Calculated properties

1. In₂BiPO₈ (space group Immm): r2SCAN mean P–neighbor distance (6 nearest neighbors) 1.761 angstrom
2. Sc4AsP2Bi (space group P2/m): r2SCAN mean P–neighbor distance (6 nearest neighbors) 2.688 angstrom
3. La6As3P (space group Cm): r2SCAN mean P–neighbor distance (6 nearest neighbors) 2.987 angstrom, mean As–neighbor distance (6 nearest neighbors) 3.037 angstrom
4. Zr₄AsP₃Te₂Se₂ (space group P1): r2SCAN mean P–neighbor distance (6 nearest neighbors) 2.717 angstrom
5. Sr₂Ca₂Mg₂AsP₃ (space group Cm): r2SCAN mean P–neighbor distance (6 nearest neighbors) 2.883 angstrom, mean As–neighbor distance (6 nearest neighbors) 2.932 angstrom
6. Hf₄AsPTe₄ (space group C2/m): r2SCAN+D3(BJ) mean P–neighbor distance (6 nearest neighbors) 2.619 angstrom, mean As–neighbor distance (6 nearest neighbors) 2.684 angstrom